formula  symmetry  functional  formation energy from the elements [eV/atom]
CuRuLa4I2  R-3m  r²SCAN  -0.78